{"compound": "(100) intermetallic BaAg₂In₂ surface", "space_group": "P4/nmm", "system": "7.2 Å film", "method": "WC", "remark": "doubtful: it includes the strain energy of another functional's geometry", "surface energy γ [J/m2]": 0.81}
{"compound": "(100) intermetallic La₃Cu₂Zn₇ surface", "space_group": "C2/m", "system": "8.8 Å film", "method": "r2SCAN meta-GGA", "surface energy γ [J/m2]": 0.98}
{"compound": "V2Mo", "space_group": "I4/mmm", "system": "(110) surface, 6.4 Å film", "method": "SevenNet-0 (machine-learned potential)", "surface energy γ [J/m2]": 3.10}
{"compound": "ZrPd4Zn5", "space_group": "P4/mmm", "system": "(110) surface, 6.5 Å film", "method": "BEEF-vdW", "remark": "doubtful: it includes the strain energy of another functional's geometry", "surface energy γ [J/m2]": 1.18}